Simulation summary

CdPbTa$_2$O$_7$ (Imma) by HSE06 hybrid DFT → calculated bandgap energy 3.46 eV
LaNiBi (F-43m), (110)-oriented surface, 11.7 Å thick film by HSEsol → calculated bandgap energy 0.41 eV
B$_2$CS (I-42d), (110)-oriented surface, 5.8 Å thick film by HSEsol → calculated bandgap energy 1.78 eV
Zr2Ir6B (Fm-3m) by HSEsol → calculated bandgap energy 0.00 eV
Ba$_2$Al (C2/m), (110)-oriented surface, 8.8 Å thick film by HSE06 hybrid DFT → calculated bandgap energy 0.00 eV
Sc$_2$PdCu$_2$, film, in (110) orientation,, thickness ≈ 12 Å, indices referred to the ordered cell, Ag substituted for the outermost Cu by HSE12 → calculated bandgap energy 0.00 eV
Pd$_2$Au$_5$Ag$_2$, film, in (001) orientation,, thickness ≈ 8 Å, indices referred to the ordered cell, Cu substituted for the outermost Au by HSE06 hybrid DFT → calculated bandgap energy 0.00 eV
β-Ni$_2$P$_2$O$_7$ by HSE06 hybrid DFT (remark: not the ground state) → calculated bandgap energy 4.96 eV
MgZrRhIn (F-43m), (110) surface, 9.3 Å film by vdW-DF-C09 → calculated bandgap energy 0.00 eV
TiCoNiZn (F-43m), (110)-oriented surface, 8.1 Å thick film by r2SCAN meta-GGA → calculated bandgap energy 0.00 eV
PbFI (P4/nmm) by HSE06 hybrid DFT → calculated bandgap energy 2.61 eV
GaBi$_3$ (Pm-3m) by HSE06 hybrid DFT → calculated bandgap energy 0.00 eV
BaBe$_2$N$_2$ (I4/mcm), (101)-oriented surface, 4.7 Å thick film by TASK (remark: doubtful) → calculated bandgap energy 2.32 eV
Y$_4$IrAg$_3$ (P4/mmm), (110)-oriented surface, 4.9 Å thick film by HSE06 hybrid DFT → calculated bandgap energy 0.00 eV
Cd3Y4Ag (P4/mmm) by SG4 → calculated bandgap energy 0.00 eV
Mg$_2$LaY$_2$ (Cmcm), (001)-oriented surface, 8.2 Å thick film by HSE12s → calculated bandgap energy 0.00 eV